Calculated properties

crystal	symmetry	functional	cell volume per atom [Å3/atom]
tetragonal In$_2$CuAgS$_4$	I$\bar{4}$, tetragonal	PBE	23.4
wurtzite AlP	P63mc	PW91	20.9